MnCa4O5 in I4/mmm was studied in r²SCAN+U, where its computed least direct gap equals 3.53 eV.

AlBeNaO3 in Cc was studied in DFT (r2SCAN), where its volume equals 9.9 Å³/atom.

HfCs2Te2Se in C2221 was studied in DFT (r2SCAN), where its formation energy equals -1.38 eV/atom.

PtCu2Y2Ba3O10 in C2/m was studied in DFT (r2SCAN), where its density equals 6.88 g/cm³, its energy above competing phases equals -12 meV/atom and its cohesive energy equals 5.54 eV/atom.

Within r²SCAN+U, Mn3CoLi2O8 in R-3m is found to have a largest atomic moment of 2.66 μB, a magnetisation of 0.50 T and a lead of parallel spins over the best other order of -22 meV per magnetic atom.

TiHf2O6 in P21/c was studied in DFT (r2SCAN), where its electronic permittivity by r2SCAN equals 5.14.

GaGeAsSe in P-3m1 was studied in hybrid DFT (HSE06), where its computed least direct gap equals 1.42 eV.

PtNaRbP2 in Cmcm was studied in DFT (PBE), where its formation energy equals -0.54 eV/atom.

Within DFT (PBE), cubic perovskite rubidium tantalate is found to have a bulk modulus of 184 GPa.

Within r²SCAN+rVV10, lithium hexafluorohafnate in P-31m is found to have a shear modulus of 45 GPa and a Young's modulus of 112 GPa.

Within r²SCAN+rVV10, ZnPt2K in R-3m is found to have a magnetic moment of 0.00 μB/atom.

VBeRbS4 in I-4 was studied in r²SCAN+rVV10, where its shear modulus equals 14 GPa and its Young's modulus equals 34 GPa.

Within r²SCAN+rVV10, silver monoiodide in P3121 is found to have a magnetic moment of 0.00 μB/atom.

PtCoFe in P-3m1 was studied in DFT (r2SCAN), where its largest atomic moment equals 3.18 μB, its magnetisation equals 1.60 T, its size of the spin polarisation at Fermi level equals 61 % and its lead of parallel spins over the best other order equals 92 meV per magnetic atom.

Within DFT (r2SCAN), Sn4Cu4La3 in Immm is found to have a volume of 22.9 Å³/atom.

CoCeSi in P4/nmm (no spin) was studied in DFT (r2SCAN), where its formation energy equals -0.55 eV/atom.